* zinc-blende indium mononitride(1 1 0) slab, 5.3 Å film: PBEsol ionization energy 5.2 eV
* rock-salt columbium carbide(0 0 1) slab, 6.7 Å film: PBE surface energy 1.4 J/m2; vs measured: NbC (Fm-3m): mean surface energy = 2.35 J/m²
* titanium disulphide(1 1 0) slab (space group Pca2₁, no. 29), 12.7 Å film: PBEsol computed smallest direct gap 0.520 eV
* tetragonal strontium disilicide(1 1 0) slab, 14.0 Å film: r2SCAN mean distance to the nearest neighbour 2.605 Å, distance between the film's outermost nuclei 12.69 Å, shortest distance between two atoms 2.297 Å
* matlockite (PbFCl), (1 0 0) facet, 8.1 Å film: PBE+SOC ionization energy 6.9 eV
* LaCN₂Cl(0 1 0) slab (space group P2₁/m, no. 11), 8.0 Å film: SevenNet-0 (machine-learned potential) surface energy 0.5 J/m2
* ordered PtCd₀.₅Zn₀.₅, (110) slab, about 8 Å thick, with Li for the outermost Cd: PBEsol density of states within about 0.2 eV of the Fermi level 0.414 states/eV per atom
* O1-nickel(IV) oxide (space group P3̄m1, no. 164), 2D sheet, 2 layers: PBE+D3(BJ) cleavage energy 0.3 J/m2